First-principles data

* the reaction MoO2Cl2* → MoOCl2* + O* on Si-terminated tetragonal MoSi2(112) precovered with 6.5 CH3 per nm², 1.24 nm² cell: rev-vdW-DF2 (remark: the layer has a lower arrangement that the search missed; the surface itself rearranges; the layer rearranges into a higher form than its reference, and a lower one may exist; may include a further rebuilding of the surface) Mo–O distance in the transition state, breaking bond 2.69 Å, imaginary frequency of the transition state (magnitude, rigid slab) 186 cm⁻¹, Q_ads^TS (Bader, net) -3.24 e, ZPE correction to Ea,fwd -0.02 eV